Computed values

As measured, unstrained PbTe (Fm-3m) has a refractive index of 5.5 (at 10600 nm, 298 K). According to DFT-PBEsol, PbTe in P63/mmc (-1% uniaxial strain along [0001]) has a spectral reflectance at 589 nm of 63.08 %, a n at 589 nm of 4.882, a 589 nm extinction coefficient of 4.278, a n at 193 nm of 0.531 and a 193 nm extinction coefficient of 1.933.
When unstrained TiO2 (anatase, I41/amd) is measured, the band gap is 3.28 eV (commercial powder, 9 m2/g). At the GFN1-xTB (tight binding) level, anatase TiO2 (-3% biaxial strain in the (001) plane, other dimensions held) shows a calculated band gap E_g of 1.7 eV.
According to SCAN, CaPb3 in Pm-3m (remark: doubtful) has a DOS near E_F (about ±0.2 eV) of 0.469 states/eV per atom and a mean magnitude of the group velocity on the Fermi surface of 4.895 10⁵ m/s.
At the AM05 level, V3PtB4 in Pmmm shows a DOS near E_F (about ±0.2 eV) of 0.794 states/eV per atom.
According to PET-OMAD-S (machine-learned potential), Ge10SiC in Cm has an E_f of 0.2 eV/atom.
At the DFT-PBEsol level, TaCo4Al3 in I4/mmm shows a calculated band gap E_g of 0.0 eV.
According to PET-MAD-S 1.6 (machine-learned potential), Cs4AsI in P4/mmm (P2/m order with 67% unlike pairs) has an energy relative to the ordered R-3m structure of -10.27 meV/atom.
At the DFT-r2SCAN level, Ba2Mg6PbSi2 in Cm shows an E_f of -0.3 eV/atom.